{"formula": "Zn3Cd2HgS6", "sg": "Pm", "xc": "MACE-MPA-0+D3(BJ) (machine-learned potential)", "isotropic shear modulus μ (Hill approximation) [GPa]": 21.40, "modulus of elasticity (Hill average) [GPa]": 58.07, "highest Gamma-point phonon wavenumber of the calculated cell [cm^-1]": 313.8, "alloy formation enthalpy from the Pm parent compounds Cd5HgS6 and Zn5HgS6 [meV atom⁻¹]": 6.200, "VRH Poisson's ratio": 0.357, "isotropic aggregate VP [km s⁻¹]": 4.363}
{"formula": "In2As3Sc3N8", "sg": "Pm", "xc": "SevenNet-l3i5 (machine-learned potential)", "E_form [eV/atom]": -0.41}
{"formula": "Li3Ga2", "sg": "R-3m", "case": "neutral Li-on-Ga antisite, 35-atom cell, Ga-rich", "xc": "optB88-vdW", "remark": "doubtful: it includes the strain energy of another functional's geometry", "formation energy [eV]": 1.30}
{"formula": "Ti2IrPtSi4", "sg": "Pm", "case": "Sc_Ti (site 2 of 2), 25% Sc substitution", "xc": "PBE", "N(E) within ~0.4 eV of EF [states/eV per atom]": 0.498}
{"formula": "PtHg2GaPb2(11-20) surface", "sg": "R-3m", "case": "9.5 Å thick film", "xc": "PBE", "N(E) within ~0.2 eV of EF [states/eV per atom]": 0.416}
{"formula": "Sb2S3", "sg": "P-3m1", "case": "sheet, 1 layer", "xc": "PET-OMat-S+D3(BJ) (machine-learned potential)", "cleaving energy [J m⁻²]": 0.29}
{"formula": "TiTaSi4", "sg": "C2/m", "case": "(110) surface, 3.4 Å film", "xc": "PBE", "N(E) within ~0.2 eV of EF [states/eV per atom]": 0.892}
{"formula": "tolbachite (CuCl2)", "case": "2D sheet, 2-layer", "xc": "rSCAN", "magnetization M [μ_B/atom]": 0.33}
{"formula": "TiPtSi2", "sg": "Pmn21", "xc": "PBE", "E_form [eV/atom]": -0.55}
{"formula": "GeSiO4", "sg": "C2221", "xc": "MACE-MPA-0 (machine-learned potential)", "mean atomic volume [Å³/atom]": 15.7}
{"formula": "BaCaPb2Ti4O12", "sg": "Amm2", "xc": "PBE+U", "remark": "doubtful", "me* [m_0]": 1.08}
{"formula": "CeNi2SiGe(100) surface", "sg": "I4mm", "case": "4.1 Å thick film", "xc": "SevenNet-l3i5 (machine-learned potential)", "surface formation energy [J m⁻²]": 1.21}
{"formula": "WMo3S6Se2", "sg": "P3m1", "case": "P_S (site 4 of 6), on 1 of 18 sublattice sites", "xc": "LDA", "remark": "doubtful", "net μ_spin per cell [μ_B]": 0.198, "max. atomic spin moment ms [μ_B]": 0.065}
{"formula": "InGaPAs(11-20) surface", "sg": "P3m1", "case": "8.3 Å thick film", "xc": "PBE", "calculated band gap [eV]": 1.37}
{"formula": "ZnIn2(101) surface", "sg": "I4/mcm", "case": "8.4 Å thick film", "xc": "PBE", "E_vac − EF [eV]": 3.98}
{"formula": "Cd5S4Se", "sg": "R3m", "xc": "Stillinger-Weber (force field)", "mean atomic volume [Å³/atom]": 25.4}